Calculations on Al$_3$SbAs$_2$ (P$\bar{3}$m1, No. 164) (P3m1 order with 17% unlike pairs) with TPSS yield a computed band gap of 0.00 eV.
Calculations on MoOF$_4$ (molybdenum tetrafluoride oxide) (C2/c, No. 15) with r2SCAN+rVV10 yield a computed band gap of 4.24 eV.